DFT results

[DFT (r2SCAN)] MgCu3Au4 [Pmma]: theoretical VBM–CBM gap = 0.0 eV
[DFT (r2SCAN)] Zn₅Au₂Cu₅ [C2/m]: bulk resistivity times mean free path along the axis where the product is largest = 9.70 ×10⁻¹⁶ Ω m²
[hybrid DFT (HSE06)] V₂AgO₆ [C2/c]: theoretical VBM–CBM gap = 1.8 eV
[DFT (r2SCAN)] Mg4Pt2In5 [P2/m]: reflectance at 450 nm = 77 %, reflectance at 550 nm = 81 %, reflectance at 633 nm = 82 %, reflectance at 650 nm = 81 %
[r²SCAN shifted to the HSE06 gap] NaPbTaO5 [C2/c]: n(589 nm) at 3° from the a axis = 2.15, refractive index along the b axis at 589 nm = 2.22, n (λ = 589 nm, E nearly ⊥ ab) = 2.30
[DFT (r2SCAN)] Mg₃PtO₈B₂ [C2/m]: K0 = 154 GPa
[DFT (r2SCAN)] BaMg2F8 [C2/m]: hole effective mass at 8 degrees from the direction perpendicular to the bc plane = 2.0 mₑ, hole eff. mass (8° from c) = 8.9 mₑ
[DFT (r2SCAN)] Ru₅NbSc₄ [P4/mmm]: real part of the dielectric function at 633 nm = 2.1, imaginary part of the dielectric constant at a wavelength of 633 nm = 18